Compound; Case; Functional; Remark; Gibbs energy of the product complex relative to the separated reactants (25 °C) [kJ/mol]
Si nitride Si-N bond cleavage by HF + H3O⁺ (Si(NH2)(OH)2-N(SiH3)2 cluster, water as solvent); 3 additional explicit water molecules, 1 M preassociated etchant, associative pathway; LC-ωPBE-D3(BJ)/SMD//B3LYP-D4; this method missed its lab check; -77.0